compound & space group & case & method & remark & result \\
\hline
low-density non-crystalline InGaZnO₄ (mass density 4.75 g/cm³) & - & O atom (bonded to 3 Ga; 3.12 Å from the defect) at an O vacancy (charge +2; the missing O was bonded to 2 Ga and 2 Zn; nearest metals Ga at 1.7 Å, Zn at 2.1 Å, Ga at 2.5 Å, Zn at 2.7 Å and Ga at 3.1 Å) & LAK on r²SCAN geometries & such values missed their lab check; a learned potential made the glass; includes a lasting rearrangement of the glass & C_Q(¹⁷O) 4.34 MHz \\
HfO2 & Pca21 & C on O's site next to C on O's site, charge -1, spin 1/2, on the O site with 4 Hf at a mean 2.18 Å and the O site with 4 Hf at a mean 2.18 Å, about C1 symmetry, nucleus: Hf with 6 O at 2.04 to 2.26 Å and 1 C at 2.45 Å, 3.55 Å from the atom with the most spin, mean of 2 alike & HSE06 hybrid DFT & the electron may be partly the host's own & spin density integrated over the atom's Voronoi cell 0.068 electrons; l = 0 projected spin population in the atom's PAW sphere 0.003 electrons; Np↑ − Np↓ in the atom's PAW sphere 0.003 electrons; d-orbital spin population in the atom's PAW sphere 0.053 electrons \\